First-principles data

Crystal & Space group & Method & Mean Bader charge on cesium atoms [e] & Mean Bader charge on phosphorus atoms [e] & Mean Bader charge on nitrogen atoms [e] \\
\hline
CsPN2 & C2/c & DFT-r2SCAN & 0.86 & 3.48 & -2.17 \\